Computed values

## ZrAgAl (Cmcm, no. 63), (010) surface, thickness t = 8.0 Å
HISS results
remark: doubtful: it includes the strain energy of another functional's geometry
surface energy: 1.47 J/m2